First-principles data

SrTiO3 glass, reaction Sr-O + H2 → Sr-H + H-O of one molecule with one Sr-O bond, at one 2.36 Å bond picked as typical, with the attacked Sr bonded to 8 O, and the leaving O to 1 Ti and 3 Sr at angles of 102°, 110° and 118° to the bond
functional: transition-state theory on r²SCAN+rVV10
remark: not checked against measurements; a learned potential made the glass; other bonds change too; may be several orders of magnitude too high; the search is unsure in glasses with a metal; reducing the cations instead may be far more favourable; the attacked bond doesn't fully break; no tunnelling or back reaction
lg r at 25 °C (reaction frequency r per bond in s⁻¹, gas uptake equilibrated at 1 bar): -24.2

Hf2Si2O5N2 glass, reaction Hf-O + H2 → Hf-H + H-O of one molecule with one Hf-O bond, at one 2.17 Å bond picked as typical, with the attacked Hf bonded to 6 O and 1 N, and the leaving O to 1 Si and 2 Hf at angles of 98° and 121° to the bond
functional: transition-state theory on r²SCAN+rVV10
remark: not checked against measurements; a learned potential made the glass; other bonds change too; the search is unsure in glasses with a metal; the attacked bond doesn't fully break; no tunnelling or back reaction
lg r at 400 °C (reaction frequency r per bond in s⁻¹, gas uptake equilibrated at 1 bar): -8.1
lg r at 900 °C (reaction frequency r per bond in s⁻¹, gas uptake equilibrated at 1 bar): -2.0

La2Si2O7 glass, reaction La-O + H2 → La-H + H-O of one molecule with one La-O bond, at one 2.36 Å bond picked for a low transition state and for a low product, with the attacked La bonded to 7 O, and the leaving O to 3 La at angles of 109° and 110° to the bond
functional: transition-state theory on r²SCAN+rVV10
remark: not checked against measurements; a learned potential made the glass; may be several orders of magnitude too high; the search is unsure in glasses with a metal; the attacked bond doesn't fully break; no tunnelling or back reaction
lg r at 25 °C (reaction frequency r per bond in s⁻¹, gas uptake equilibrated at 1 bar): 0.7

hydrogenated amorphous silicon, with 10% H (modelled as H12Si108), reaction Si-H + HBr → Si-Br + H2 of one molecule with one Si-H bond, at one 1.5 Å bond picked for a low product, with the attacked Si bonded to 1 H and 3 Si, and the leaving H to 1 Si
functional: transition-state theory on r²SCAN+rVV10
remark: not checked against measurements; a learned potential made the glass; some cells of the glass have a lower form; may be several orders of magnitude too high; no tunnelling or back reaction
lg r at 25 °C (reaction frequency r per bond in s⁻¹, gas uptake equilibrated at 1 bar): -10.6

GeO2 glass, reaction Ge-O + NH3 → Ge-NH2 + H-O of one molecule with one Ge-O bond, at one 1.76 Å bond picked as typical, with the attacked Ge bonded to O at 1.74, O at 1.75, O at 1.76 and O at 1.77 Å, and the leaving O to 2 Ge at an angle of 126° to the bond
functional: transition-state theory on r²SCAN+rVV10
remark: not checked against measurements; a learned potential made the glass; other bonds change too; the highest of 2 saddles; rough, as the saddle's unstable mode wasn't resolved; the attacked bond doesn't fully break; a higher saddle may lie on the way; no tunnelling or back reaction
lg r at 400 °C (reaction frequency r per bond in s⁻¹, gas uptake equilibrated at 1 bar): -1.7
lg r at 900 °C (reaction frequency r per bond in s⁻¹, gas uptake equilibrated at 1 bar): 1.2